Crystal  Symmetry  Case  Functional  Result
Ca3 Mg2 Sb2 Te2  R3̄m, rhombohedral  -  r2SCAN meta-GGA  formation energy from the elements -1.35 eV atom⁻¹
epsilon-Zn(OH)₂  -  -  HSE06 hybrid DFT  calculated smallest direct band-gap energy Eg,dir 4.93 eV
Nb1 O6 Rb2 V1  Pmc2₁, orthorhombic  -  HSE06 hybrid DFT  calculated smallest direct band-gap energy Eg,dir 4.92 eV
In knocked out of InAs at −0.5% strain  -  -  PBEsol with the dimer method  recombination barrier 0.479 eV
Cu1 Pb1 Pd1  P6₃/mmc, hexagonal  -  r²SCAN+rVV10  formation energy from the elements 0.01 eV atom⁻¹
Mo1 Ta1 W1  Fmm2, orthorhombic  -  r²SCAN+rVV10  formation energy from the elements -0.08 eV atom⁻¹
Ce1 O6 Th2  P3̄m1, trigonal  -  DFT (PBEsol)  density ρ 9.28 g/cc
BaLaAl  Cmcm  (010) surface  DFT (PBE)  γ_surf 0.22 J m⁻²
BCl₂(OCH₂CF₃) at 150 °C  -  -  B3LYP-D3(BJ) energies with OrbMol vibrations in transition-state theory  log₁₀(selectivity for oxide) -6.49
Be7 Se2 Te5  P2₁, monoclinic  -  DD-RSH-CAM  calculated Eg (DD-RSH-CAM) 3.43 eV
Ca2GdNbO6  P21  -  r2SCAN meta-GGA  mean atomic volume 13.2 Å^3/atom
Al1 Ni2 Ti1 (0001) surface  P6₃/mmc, hexagonal  no spin  r2SCAN meta-GGA  γ_surf 2.13 J m⁻²
Mg1 S4 Sc2  Fd3̄m, cubic  hydrogen interstitial  r²SCAN, against HSE06's band edges  Hi donor level below the CBM 0.51 eV; acceptor ionisation energy (EA − EV) 2.12 eV; energy separation between the deepest defect level and the nearest band edge 0.51 eV
Ca1 H1 N1  Pnma, orthorhombic  -  r2SCAN meta-GGA  density ρ 2.68 g/cc; formation energy ΔEcp relative to the most competing phases 32 meV atom⁻¹; E_coh 3.96 eV atom⁻¹
Be1 F5 In1 (112̄) surface  C2/c, monoclinic  against: InP  band alignment (HSE06, as a correction to r²SCAN+rVV10)  conduction-band discontinuity with respect to InP (HSE06 hybrid functional, lowest-energy surface) -0.15 eV; Ev(InP) − Ev (HSE06, lowest-energy facet) 6.49 eV; minimum band offset relative to InP (HSE06) -0.15 eV
thortveitite-type In2Ge2O7  C2/m  -  r2SCAN meta-GGA  density ρ 5.66 g/cc; formation energy ΔEcp relative to the most competing phases -5 meV atom⁻¹; E_coh 4.79 eV atom⁻¹